(100) tetragonal CoNiCu surface [#107], 3.7 Å thick film
functional: r²SCAN
magnetization M: 0.88 μB/atom

(100) orthorhombic TiVO4 surface [#65], 9.8 Å thick film
functional: PW91
magnetization M: 0.17 μB/atom

orthorhombic Cd3CoS4 [#38]
functional: RPBE
magnetization M: 0.38 μB/atom

orthorhombic IrRhPt2O8 [#71]
functional: optB86b-vdW
magnetization M: 0.02 μB/atom

hexagonal CoCu [#194]
functional: PBE
magnetization M: 0.82 μB/atom

(100) tetragonal TiNbO4 surface [#119], 5.9 Å thick film
functional: WC
magnetization M: 0.06 μB/atom

trigonal Sr2MnSnO6 [#164]
functional: PBE
magnetization M: 0.30 μB/atom

tetragonal NaMnSb [#129]
functional: LDA
remark: not the ground state
magnetization M: 1.19 μB/atom

(101) tetragonal dicobalt boride surface [#140], 6.4 Å thick film
functional: LDA
magnetization M: 0.64 μB/atom

tetragonal RuFe2Ni [#123]
functional: PBE
magnetization M: 1.79 μB/atom

orthorhombic IrNi2Au [#47]
functional: PBEsol
magnetization M: 0.23 μB/atom

cadmium(II) oxide, (110) thin film, ≈9 Å thick, Cd → Ni substitution at the outermost Cd sites
functional: r²SCAN
magnetization M: 0.40 μB/atom

Mn2PdNi, (110) film, about 8 Å thick (on the ordered crystal's own axes)
functional: PBE
magnetization M: 2.18 μB/atom

(100) orthorhombic CoFe surface [#65], 5.6 Å thick film
functional: WC
magnetization M: 2.27 μB/atom

monoclinic CrPSe4 [#12]
functional: HSE06
magnetization M: 0.50 μB/atom

GdPt3 [Pm-3m], (111) surface, 11.8 Å film
functional: PBE
magnetization M: 1.77 μB/atom

elemental silver, (0001) thin film, ≈14 Å thick, Ag → Fe substitution at the outermost Ag sites
functional: PBE
remark: doubtful
magnetization M: 1.03 μB/atom

hexagonal MnFeP [#189]
functional: LDA
magnetization M: 1.38 μB/atom

monoclinic Nb3Co3Ni5 [#8]
functional: PBEsol
magnetization M: 0.00 μB/atom

orthorhombic Fe3NiB2 [#42]
functional: PBEsol
magnetization M: 0.97 μB/atom

trigonal Hf2CrN3 [#164]
functional: RPBE
magnetization M: 0.34 μB/atom

austenite (iron)
functional: SCAN
magnetization M: 2.65 μB/atom
experiment: Fe (fcc, Fm-3m): saturation moment per atom = 2.5 μB (film, metastable fcc, epitaxial, high-spin, lattice constant 3.65 A)

cobalt disilicide, (111) thin film, ≈9 Å thick, Si → W substitution at the outermost Si sites
functional: PBE
magnetization M: 0.14 μB/atom

hexagonal MgMn6Sn5Ge [#183]
functional: r²SCAN
magnetization M: 1.54 μB/atom